First-principles data

Q: What does HSE06 give for SrPbMo2O8 (#82) (uniaxial strain ∥ [001]: -0.8%)?
A: The mean lateral strain ε_lat is 0.231 %.